Task: estimate the r2SCAN result for Mn2B3 in Cmcm (remark: another defect is cheaper).
Answer: energy cost of the most favourable interchange of two atoms of different species 4.65 eV

Q: What does r²SCAN+rVV10 give for In4As3P in Pmm2?
A: The energy cost of the most favourable interchange of two atoms of different species is 2.90 eV.